At the DFT (PBEsol) level, a (11-20)-oriented Sc4Ag2ZnGa surface (No. 166) (11.8 Å film) shows a work function of 3.8 eV.